DFT results

Q: What does one-shot HSE06 on r²SCAN+rVV10 orbitals and geometries give for a substrate-free film of 2 cation layers cut parallel to (100) from crystalline TiO₂ of the α-PbO₂ structure type (Pbcn) (Miller indices referred to a 4.5 × 5.5 × 4.9 Å cell, clean surface) (remark: not checked against measurements; these methods wrongly put other TiO2 phases below rutile)?
A: The parent-crystal energy referenced to the bulk P42/mnm rutile phase is -8.7 meV per cation.